{"compound": "a single Ru adatom on Rh(111)", "method": "PBEsol", "remark": "functionals disagree on its spin", "closest Rh separation at the diffusion saddle point (lowest-barrier hop) [Å]": 2.33, "height above the topmost atom of the clean surface at the saddle point of the lowest-barrier hop [Å]": 1.83, "q_Bader(TS), lowest-barrier hop [e]": 0.20, "Hirshfeld spin moment (absolute value) of the diffusing adatom at the top of the lowest hopping barrier [μ_B]": 1.78}
{"compound": "individual ruthenium adatom on a two-monolayer pseudomorphic rhodium film on Ir(111)", "method": "PBEsol", "remark": "functionals disagree on its spin; the added element's arrangement is assumed", "minimum adatom–Rh distance in the ground-state adsorption geometry [Å]": 2.33, "vertical distance above the outermost atom of the clean surface, at the minimum-energy site [Å]": 1.58, "Bader charge at the most stable site [e]": 0.17, "abs(μ_spin) on the adatom (Hirshfeld, lowest site) [μ_B]": 0.00, "hcp-hollow energy minus fcc-hollow energy [eV]": -0.200}